Computed values

At the r2SCAN level, tetragonal InNi2CoB [#123] shows a CIELAB lightness L* of 74, a colour parameter a* of 1, a b* of 3 and a chroma C* of 3.